Task: estimate the transition-state theory on optB88-vdW//r2SCAN+rVV10 (no better than guessing on published processes) result for the initial uptake of (1,3-cyclohexadiene)(p-cymene)ruthenium after the inhibitor aniline (100 Pa; a layer with a one-molecule gap in each cell wherever it stays) on bare Ru(0001) vs. a-SiO2 (4.1 OH/nm²) (at 10 Pa precursor) (remark: r2SCAN+rVV10 missed its lab check on sticking probabilities; first steps on ideal surfaces, not a film's selectivity; one patch of a glass that a learned potential made; the limits are for a further step that takes 1 s or no time; the slab has a lower form; this approach missed its lab check on selectivity; uptake on Ru(0001) may be too high; uptake on SiO2 may be too low).
Answer: lower limit of log10 r_uptake(Ru(0001)) − log10 r_uptake(SiO2) at 150 °C 0.0, lower limit of log10 r_uptake(Ru(0001)) − log10 r_uptake(SiO2) at 250 °C 0.0, lower limit of log10 r_uptake(Ru(0001)) − log10 r_uptake(SiO2) at 350 °C 0.4, upper limit of log10 of the uptake rate on Ru(0001) over that on SiO2 at 150 °C 4.1, upper limit of log10 of the uptake rate on Ru(0001) over that on SiO2 at 250 °C 7.2 and upper limit of log10 of the uptake rate on Ru(0001) over that on SiO2 at 350 °C 8.7